crystal	symmetry	system	method	remark	result
In2GeTe	I-42d, tetragonal	at 300 K	r2SCAN+rVV10	-	grain-interior phonon thermal conductivity parallel to a at 100 nm grain size 3.0 W m⁻¹ K⁻¹; κL ∥ b (within one 100 nm grain) 3.0 W m⁻¹ K⁻¹; grain-interior phonon thermal conductivity parallel to c at 100 nm grain size 2.4 W m⁻¹ K⁻¹
BaAuScSe3	P21/m	holes	r2SCAN with spin–orbit coupling	The undoped crystal's own electrons and holes change the coefficient by 10 μV/K or more up to 10¹⁹ per cm³ at 600 K and up to 10²⁰ at 900 K, and the second set's often at heavier doping and lower temperature too. Those values, of which some even have their sign reversed, hang on the gap, and on giving electrons and holes the same relaxation time. r2SCAN usually makes a gap too narrow. HSE06 gives these bands a gap of 0.87 eV	S at carrier concentration 1e+18 cm⁻³ and T = 600 K 90 uV/K; S at carrier concentration 1e+19 cm⁻³ and T = 600 K 331 uV/K; S at carrier concentration 1e+20 cm⁻³ and T = 600 K 176 uV/K; S at carrier concentration 1e+21 cm⁻³ and T = 600 K 35 uV/K